r2SCAN gives CuLiSc₄ [Cmmm, no. 65] (remark: without LO-TO splitting) a top optical phonon of 376 cm⁻¹.
HSE06 predicts that Ag₅LaF₈ [I4̄m2, no. 119] (remark: without LO-TO splitting) has a top optical phonon of 402 cm⁻¹.